Calculated properties

CdSb2 [I4122] by SG4 (remark: without LO-TO splitting) -> maximum zone-center phonon frequency (no LO-TO splitting) 173 cm⁻¹